DFT results

Formula  System  Method  Remark  Work function of the uncoated surface [eV]
clean Al(111) single-crystal surface  ordered monolayer of the thiol C6HF5S (R-SH → RS* + ½ H2, R = pentafluorophenyl), 2.9 molecules per nm², 1 per cell  BEEF-vdW on rev-vdW-DF2 geometries  not checked against measurements  4.25